First-principles data

Within r2SCAN, LiSr2OsN4 [P21/m] is found to have an average Bader charge of Li of 0.88 e, an average Bader charge of Sr of 1.51 e, an average Bader charge of Os of 1.78 e and an average Bader charge of N of -1.42 e.
Within r²SCAN+rVV10, lead europium sulfide (PbEu$_{2}$S$_{3}$) [P-3m1, no. 164] is found to have an average Bader charge of Pb of 1.05 e, an average Bader charge of Eu of 1.48 e and an average Bader charge of S of -1.34 e.
Within r2SCAN, magnesium nickel phosphide (Mg$_{2}$Ni$_{9}$P$_{3}$) [C2/c, no. 15] is found to have an average Bader charge of Mg of 1.63 e, an average Bader charge of Ni of -0.18 e and an average Bader charge of P of -0.56 e.
Fe2RhIr9 [P4/mmm] was studied in r2SCAN, where its average Bader charge of Fe equals 0.91 e, its average Bader charge of Rh equals 0.19 e and its average Bader charge of Ir equals -0.22 e.
Sr3Au4In [Immm] was studied in r2SCAN, where its average Bader charge of Sr equals 1.43 e, its average Bader charge of Au equals -1.11 e and its average Bader charge of In equals 0.18 e.
cobalt iridium arsenide (CoIrAs$_{6}$) [C2/m, no. 12] was studied in r2SCAN, where its average Bader charge of Co equals 0.17 e, its average Bader charge of Ir equals -0.28 e and its average Bader charge of As equals 0.02 e.
LaCo12B6 [R-3m] was studied in r2SCAN, where its average Bader charge of La equals 1.64 e, its average Bader charge of Co equals 0.06 e and its average Bader charge of B equals -0.39 e.
Within r2SCAN, PdRhSe3 [R-3] is found to have an average Bader charge of Pd of 0.29 e, an average Bader charge of Rh of 0.32 e and an average Bader charge of Se of -0.20 e.
Within r²SCAN+rVV10, C$_{16}$H$_{20}$Cl$_{2}$N$_{4}$O$_{4}$ [C2, no. 5] is found to have an average Bader charge of C of 0.32 e, an average Bader charge of H of 0.33 e, an average Bader charge of O of -1.20 e, an average Bader charge of N of -1.36 e and an average Bader charge of Cl of -0.75 e.
Within r²SCAN+rVV10, C$_{40}$H$_{32}$N$_{2}$O$_{2}$ [C2, no. 5] is found to have an average Bader charge of C of 0.05 e, an average Bader charge of H of 0.09 e, an average Bader charge of O of -1.24 e and an average Bader charge of N of -1.33 e.
RbGdSiS$_{4}$ [Pnma, no. 62] was studied in r²SCAN+rVV10, where its average Bader charge of Rb equals 0.85 e, its average Bader charge of Gd equals 1.96 e, its average Bader charge of Si equals 2.72 e and its average Bader charge of S equals -1.38 e.
Sc$_{2}$SeS$_{2}$ [Immm, no. 71] was studied in r2SCAN, where its average Bader charge of Sc equals 1.86 e, its average Bader charge of Se equals -1.22 e and its average Bader charge of S equals -1.25 e.